Bi1 O1 P1 Sr4 [I4mm, No. 107] by r2SCAN+rVV10 and r2SCAN (remark: signs depend on the cell's orientation) → piezoelectric matrix element d15 (strain-charge form) -3.2 pC/N, piezoelectric matrix element d31 (strain-charge form) -2.1 pC/N, piezoelectric matrix element d33 (strain-charge form) 7.4 pC/N
full-Heusler Fe2TiGe [Fm-3m, No. 225], 300 K by r²SCAN → phonon frequency below which 50% of the heat is carried 164 cm^-1, phonon frequency below which 90% of the heat is carried 278 cm^-1
tetragonal Rb2TeI6 by r2SCAN+rVV10 (remark: has imaginary modes; without LO-TO splitting) → highest optical phonon frequency at Γ 158 cm^-1
Ca4 O10 Ti3 [I4/mmm, No. 139] by r²SCAN → formation energy from the elements -3.37 eV/atom [lab value: Ca4 O10 Ti3 (Pbca): formation enthalpy = -5671.7 kJ/mol (298 K)]
Cu1 Dy3 S7 Si1 [P63, No. 173] by r²SCAN (remark: without LO-TO splitting) → highest optical phonon frequency at Γ 561 cm^-1
Cd7 Mg1 Te8 [F-43m, No. 216] by r2SCAN+rVV10 and r2SCAN → vibrational frequency with the highest IR intensity 141 cm^-1, highest infrared intensity among the vibrational modes 1561 km/mol, IR intensity summed over all modes 2192 km/mol, wavenumber of the highest-lying longitudinal polar phonon 256 cm^-1
F1 O4 V1 Zr1 [C2/m, No. 12] by r²SCAN → electronic part of the relative permittivity (ε_el) 4.14, vibrational part of the static dielectric constant 10.8, optical refractive index 2.04, birefringence δ 0.105, normal-incidence reflectivity from ε_∞ 0.116, electronic contribution to the polarizability 11.5 Å³ per formula unit
O7 P1 Ti2 V1 [P1, No. 1] by r2SCAN+U and HSE06 (remark: signs depend on the cell's orientation) → piezoelectric matrix element d21 (strain-charge form) 3.2 pC/N, piezoelectric matrix element d22 (strain-charge form) -3.3 pC/N, piezoelectric matrix element d23 (strain-charge form) 2.1 pC/N, piezoelectric matrix element d24 (strain-charge form) 3.2 pC/N, piezoelectric matrix element d25 (strain-charge form) -2.3 pC/N, piezoelectric matrix element d26 (strain-charge form) -1.2 pC/N